Simulation summary

Crystal & Case & Functional & Remark & Mean cation Bader charge in cation plane 25 [e] \\
\hline
tetragonal PbTiO3(001) thin film (space group P4mm) with platinum (001) top and bottom electrodes shorted together & 25 cation planes thick, ending in PbO, fcc Pt strained to fit the film, abrupt single-domain model, planes counted from the interface that the polarization points away from & r²SCAN+rVV10 & not checked against measurements & 1.16 \\